Computed values

Ir(111) with adsorbed CH3NC(CH3)O; r2SCAN+rVV10//rev-vdW-DF2 (remark: the same calculation in rev-vdW-DF2 missed its lab check); E_f (vs. CH4(g), NH3(g), H2O(g), H2(g)): 2.13 eV
AlH3I on Al-terminated Al3Ta(110); r2SCAN+rVV10//rev-vdW-DF2 (remark: the same calculation in rev-vdW-DF2 missed its lab check); formation energy relative to Al(s), HI(g) and H2(g): -2.62 eV